{"compound": "NbS (niobium monosulfide)", "space_group": "P-3m1", "system": "vanadium atom occupying a niobium lattice site, 1 in 18", "method": "TM", "remark": "doubtful: it includes the strain energy of another functional's geometry", "substitution energy [eV]": 0.38}
{"compound": "LiSr2SiO4F", "space_group": "P21/m", "system": "Ga substituting for Si, 1 in 4", "method": "r2SCAN", "remark": "doubtful", "substitution energy [eV]": 6.44}